First-principles data

formula	symmetry	system	functional	remark	result
α-cristobalite SiO2(101) surface with 4.9 single silanol groups per nm²	-	band of the symmetric Si-N stretch of N bonded to two C and Si (mixed with the Si-C stretch of CH3 bonded to Si; symmetric N-C stretch of CH3 bonded to N; one mode per cell) at the reacting site after the step O-H* + SiMe2(NMe2)2 → O-SiMe(NMe2)2* + CH4, cell area 1.6 nm²	r²SCAN+rVV10	such values missed their lab check in r2SCAN+rVV10; the product may have lower forms; less sure, as it couples to atoms that were held	harmonic vibrational frequency 577 1/cm; harmonic frequency of the deuterated isotopologue (D replacing H) 521 1/cm
hydroxylated m-ZrO2(001) (7.5 μ-OH per nm²)	-	band of the O-H stretch of OH bonded to two Zr (4 modes per cell), cell area 1.1 nm²	r²SCAN+rVV10	-	average length of the stretching bonds 0.961 angstrom; longitudinal Cartesian force constant between the bonded atoms 49.5 eV/Å²
initially bare amorphous HfO2 surface modified by 7.5 added HBr per nm²	-	recoil ejection of Br from the surface, kick along the outward normal to the Br atom, which has no covalent bonds to the surface and lies 2.23 Å below the highest atom, 1.19 nm² cell at 0 K, one trajectory after a recoil of 5.44 eV	r²SCAN molecular dynamics	a learned potential made the glass	potential energy gained by the system at time 119.8 fs 3.17 eV; potential energy gained by the system at time 142.3 fs 3.37 eV; potential energy gained by the system at time 164.8 fs 3.51 eV
NH2/H-terminated AlN(10-10) (one NH2 on each surface Al, one H on each surface N)	-	band of the symmetric Si-C stretch of CH3 bonded to Si (the higher in wavenumber of 2 such; one mode per cell) at the reacting site after the step N-H* + SiMe3(NMe2) → N-SiMe3* + HNMe2, cell area 0.9 nm²	rev-vdW-DF2	not checked against measurements; the product may have lower forms; less sure, as it couples to atoms that were held	surface-normal component of the infrared intensity per cell 1.1 km/mol
NbN	P-6m2	Be on N's site	r2SCAN	-	Be Bader charge 0.99 e; atomic magnetic moment of beryllium 0 μ_B; relaxation volume ΔV_rel 4.7 Å3; shortest beryllium-niobium distance 2.27 angstrom; shortest beryllium-nitrogen distance 2.90 angstrom
conversion of adsorbed 1,3-cyclohexadiene into cyclo[CH2CHCHCHCHCH]* and H* on Ru(0001) precovered with 5.9 CH3/nm²	-	1.02 nm² cell, chd: 1,3-cyclohexadiene	rev-vdW-DF2	this method missed its lab check on clean surfaces' barriers	intrinsic activation energy of the surface step, from the adsorbed reactant 0.28 eV; TS energy shift, covered minus clean surface, gas-referenced 1.46 eV
an O vacancy with added H near the interface of amorphous HfO2 on amorphous Al2O3	-	0.9 Å into the amorphous HfO2 from interface 1	TASK	one site in one model; a metastable level in HSE06; its depth differs with its charge; the same calculation in HSE06 missed its lab check	Fermi level above the amorphous HfO2 VBM at which charge states 0 and -1 have equal formation energy 3.72 eV
hydroxylated h-La2O3(0001) (10.0 OH nm⁻²)	-	band of the O-H stretch of weakly hydrogen-bonded OH bonded to three La (the lower in wavenumber of 2 such; one mode per cell) at the reacting site before the step O-H* + O-HfCl3* → (O)2HfCl2* + HCl (earlier: HfCl4 binds at O-H and loses Cl as HCl), cell area 1.2 nm²	rev-vdW-DF2	such values missed their lab check in r2SCAN+rVV10; one of several forms of this termination	harmonic vibrational frequency 3537 1/cm
N vacancy plus O close to the interface between Si3N4 and a polar face of Al0.25Ga0.75N	-	in Al0.25Ga0.75N, 1.4 Å from the metal-polar Al0.25Ga0.75N(0001)/Si3N4 interface (no. 1)	HISS	one site in one model; not checked against measurements	dissociation energy for release of a free O atom, defect charge q = +1 in both initial and final states 8.06 eV; dissociation energy for release of a free O atom, defect charge q = -1 in both initial and final states 6.92 eV; O binding energy E_b (free-atom reference, E_F at the Al0.25Ga0.75N VBM, positive = bound) 5.89 eV; E_b vs. free O atom (E_F = E_v + E_g/2 in Al0.25Ga0.75N, > 0 if bound) 8.06 eV; O binding energy relative to the gas-phase atom (positive when bound, electron chemical potential at the Al0.25Ga0.75N CBM) 6.92 eV
equilibrium between [Cr(H2O)6]³⁺ + C10H12N2O8⁴⁻ and [Cr(C10H12N2O8)]⁻ + 6 H2O in water	-	ligand, in any protonation state: ethylenediaminetetraacetate	PBE0-D3(BJ)/SMD//B3LYP-D4 with 12 explicit outer waters	the same calculation in ωB97M-V/SMD missed its lab check; the method's mean absolute error on like measurements is 3.3 log units	log₁₀ K_bind (25 °C) 39.0
Co	P63/mmc	in shear on (0001) along [2-1-10], other stresses relaxed	RPBE	the same calculation in PBEsol missed its lab check; in PBEsol an instability sets in before the peak	theoretical strength in shear τ_th (first local maximum of the Cauchy stress) 8.04 GPa
gas-phase abstraction from SnCl4 by GeH3 to form SnCl3 and GeH3Cl	-	-	ωB97X-D3(BJ)	-	Hirshfeld charge of Sn in the first product 0.51 e; length of the new germanium–chlorine bond in the second reaction product 2.15 angstrom; second-product Mayer bond order for the newly created Ge–Cl bond 1.01; Hirshfeld atomic charge of Ge in the second reaction product 0.33 e
hydroxylated α-Al2O3 substrate, (0001) face, bridging OH site density 15.3 nm⁻²	-	reaction (O)2Al(OiPr)* + H2O → (O)2Al(OH)* + iPrOH (co-reactant's ligand exchange; following O-H* + AlMe2(OiPr) → O-AlMe(OiPr)* + CH4 and then O-H* + O-AlMe(OiPr)* → (O)2Al(OiPr)* + CH4; the grafted Al is bonded to two O and one OH of the surface), 1.37 nm² surface cell	r²SCAN+rVV10	-	formed Al-O bond length in the final state (FS) 1.73 angstrom
bare Mo(110) surface	-	N atom (bonded to 2 C and W, and to Mo of the surface) of intact adsorbed W(NtBu)2(NMe2)2, surface coverage 0.65 nm⁻²	RPBE ΔSCF on r²SCAN+rVV10 geometries	its lab check passed, but had no case like this; partly dissociated, with a bond stretched by over 18%; at best metastable, as a reacted form is lower	E_B(N 1s) (E_F = 0, calibrated to one experimental line) 398.19 eV
model 3 of the SiO2/Si(001) interface	-	added Cl atom (bonded to 1 Si at 2.03 Å; 5.5 Å into the amorphous SiO2 from the interface) at an O dangling bond (backed by one Si) with Cl in place of the O (charge 0; 5.5 Å into the amorphous SiO2 from the interface) in a stack	HSE06	one small model of the interface	IAO atomic charge of chlorine in the electronic ground state -0.31 e
beta-Ga2O3	C2/m	calcium-vacancy pair (Ca(Ga)–V(O)), Ga site: 4-fold O coordination, mean distance 1.84 Å, O site: 3-fold Ga coordination, mean distance 1.91 Å, net moment 1 μB (q = +2) and 0 μB (q = +1), metastable geometry for q = +1	r2SCAN	one charge would lose its carrier to a band; this method missed its lab check	(+1/+2) charge transition level above the VBM -0.19 eV; (+1/+2) charge transition level below the CBM 3.21 eV
wurtzite ZnO (11-20) slab model (space group P63mc, 10 cation layers, no substrate)	-	1 O replaced by 2 Cl apiece on each surface per 29 Å² cell	r²SCAN+rVV10	not checked against measurements	mean Bader charge of the cations in cation layer 1, counted inward from the surface and averaged over the two faces 1.23 e; mean Bader charge of the cations in cation layer 2, counted inward from the surface and averaged over the two faces 1.25 e; mean Bader charge of the cations in cation layer 3, counted inward from the surface and averaged over the two faces 1.27 e; mean Bader charge of the cations in cation layer 4, counted inward from the surface and averaged over the two faces 1.27 e; mean Bader charge of the cations in cation layer 5, counted inward from the surface and averaged over the two faces 1.27 e
HF-mediated Si–O bond scission in the SiO2 model cluster Si(OH)2F-OSi(OH)3 in water	-	1 further explicit water, etchant at 1 mol/L, associative path	DLPNO-CCSD(T)/CBS//B3LYP-D4 plus ωB97M-V/SMD solvation	this method missed its lab check	G(reactant complex) − G(separated reactants) at 25 °C 21.8 kJ mol⁻¹; G_rel of the Si–F bond-forming, H-transfer transition state TS1 (25 °C, zero at separated reactants) 56.2 kJ mol⁻¹; G(first intermediate, adduct) − G(separated reactants) at 25 °C 42.9 kJ mol⁻¹; ΔG of the second intermediate vs. separated reactants (adduct, 25 °C) 22.6 kJ mol⁻¹; Gibbs free energy of TS3 (2 H transfers) relative to the separated reactants at 25 °C 63.0 kJ mol⁻¹; Gibbs free energy change for forming the third intermediate (adduct) from the isolated reactants at 25 °C 38.8 kJ mol⁻¹
polar orthorhombic Hf0.25Zr0.75O2 (space group 29) with cation-site Ga at 6.25% and compensating O vacancies on 1.56% of the O sublattice	-	fully relaxed Zr23Hf7Ga2O63 supercell, one special quasi-random structure	r²SCAN+rVV10	-	effective CN of O 3.3; average bond distance of O to its bonded neighbors 2.124 angstrom
anatase TiO2 (I41/amd) with F on 0.781% of the O sites (4.6×10²⁰ cm⁻³)	-	periodic array of neutral dopants, at the undoped r2SCAN lattice, no spin-orbit coupling	TASK on r²SCAN geometries	the same calculation in HSE06 missed its lab check	calculated bandgap shift of the undoped host with the same number of added electrons and a uniform compensating background 0.027 eV; optical effective mass of the undoped host with the same number of electrons added in a jellium background 0.812 m0; bare plasma energy of the jellium-doped host at the same electron density 0.881 eV
H2O* dissociation to OH* and H* on the Ir(111) surface with 1.9 preadsorbed EtCp ligands per nm²	-	surface cell area 1.61 nm²	harmonic transition-state theory on rev-vdW-DF2	this method missed its lab check on clean surfaces' barriers	200 °C forward rate constant, log10(k/s⁻¹) 5.1; 300 °C forward rate constant, log10(k/s⁻¹) 6.1; 400 °C forward rate constant, log10(k/s⁻¹) 6.8; log10 of the reverse rate constant in s⁻¹ at 300 °C, per site at unit coverages 9.0; log₁₀ of the reaction probability per gas-surface collision at 300 °C, without blocking by the layer -4.2
the second intermediate in the aqueous cleavage of the Sc-O bond of Sc(OH)F(H2O)-OSc(OH)2(H2O) (a cluster model of Sc2O3) by H3PO4	-	3 further explicit waters, etchant at 1 mol/L, a path on which the metal first binds the new group; at this point: with the bond whole and a new group other than water on the metal	ωB97M-V/SMD//B3LYP-D4	-	bond order (Wiberg) of the Sc–O linkage to the departing fragment 0.47; intrinsic atomic orbital (IAO) charge of the departing oxygen -0.81 e
amorphous InGaZnO4 of low density (5.24 g/cm³)	-	Zn atom (bonded to 4 O; 3.77 Å from the defect) at interstitial H (charge +1; as a hydroxyl; nearest metals Zn at 2.5 Å, In at 2.7 Å, Zn at 3.0 Å, Zn at 3.1 Å and Ga at 3.4 Å)	r2SCAN	such values missed their lab check; a learned potential made the glass; includes a lasting rearrangement of the glass	zinc-67 quadrupolar coupling C_Q -18.0 MHz; η (EFG) 0.61
anatase TiO2	-	bismuth atom occupying a titanium lattice site (Bi(Ti)), total magnetic moment 1 μB for q = 0 and 0 μB for q = -1	r2SCAN	one charge is never the lowest (negative U); this method missed its lab check	(-1/0) charge transition level above the VBM 1.69 eV; (-1/0) charge transition level below the CBM 0.84 eV
zircon-type ZrSiO4	-	nitrogen-vacancy pair (N(O)–V(O)), charge 0, spin 1/2, about Cs symmetry, nucleus: O with 1 Si at 1.63 Å and 2 Zr at 2.16 to 2.24 Å, 3.54 Å from the atom with the most spin, mean of 2 alike	HSE06	this charge is never the stable one	smallest-magnitude principal value of the ¹⁷O hyperfine tensor -3.28 MHz; ¹⁷O HFC principal value A_ii (second largest in magnitude) -3.39 MHz; ¹⁷O A-tensor eigenvalue of largest magnitude -10.7 MHz; A_iso^core(¹⁷O) 1.73 MHz
CCHCHCHCHC* → 2 CHCHC* on Si-terminated Mo5Si3(110)	-	-	r²SCAN+rVV10//rev-vdW-DF2	the same calculation in rev-vdW-DF2 missed its lab check	intrinsic activation energy of the surface step, from the adsorbed reactant 1.74 eV
bromellite (BeO)	-	boron atom occupying a beryllium lattice site (B(Be)), total magnetic moment 1 μB for q = 0 and 0 μB for q = -1	HISS	one charge is never the lowest (negative U)	generalized coordinate change ΔQ, charge states 0/-1 1.58 amu^½ Å; maximum atomic displacement between charge states 0 and -1 0.27 angstrom
cyclo[CH(SiH)CHCHCHCH] adsorbed on a Mo/Si-terminated tetragonal MoSi2(110) slab	-	-	RPBE//rev-vdW-DF2	the same calculation in rev-vdW-DF2 missed its lab check	formation energy (gas-phase references: SiH4, CH4, H2) 6.24 eV
reaction Al(CH3CH(CH2)CH3)3* → Al(CH3CH(CH2)CH3)2* + CH3CH(CH2)CH3* on Al/Ni-terminated NiAl(110) precovered with 2.4 Me-amd per nm²	-	1.64 nm² cell, Me-amd: N,N'-dimethylacetamidinate	RPBE//rev-vdW-DF2	it may split as it lands; the layer rearranges into a higher form than its reference, and a lower one may exist; the reactant is unbound in this method, so this means little	intrinsic activation energy of the surface step, from the adsorbed reactant 3.78 eV
antipolar orthorhombic Pbca ZrO2 with a calcium cation fraction of 6.25% and a compensating oxygen-vacancy concentration of 3.12% of O sites	-	film constrained in plane to the (001) net of the polar phase, biaxially strained by -2%, own lowest-energy orientation, alloy modeled by one Zr30Ca2O62 SQS	r²SCAN+rVV10	-	mean Bader charge on Ca atoms 1.59 e; mean Bader charge on Zr atoms 2.68 e; mean Bader charge on O atoms -1.35 e
CH3C(CH2)CH3 adsorbed on Al-terminated θ-CuAl2(001) precovered with 2.7 (Cp) per nm²	-	1.83 nm² cell	optB88-vdW//rev-vdW-DF2	the same calculation in rev-vdW-DF2 missed its lab check on clean surfaces	adsorption energy (negative values indicate binding) -0.66 eV
HfSiO4	I41/amd	B on Si's site next to Y on Hf's site, charge -1, spin 1/2, about Cs symmetry, nucleus: Hf with 8 O at 2.06 to 2.45 Å, 2.2 Å from the atom with the most spin	r²SCAN on HSE06 geometries	the isotropic part lacks core polarization	Hf-177 isotropic HFCC -30.1 MHz; ¹⁷⁷Hf anisotropic hyperfine parameter b (A∥ = a + 2b) 2.80 MHz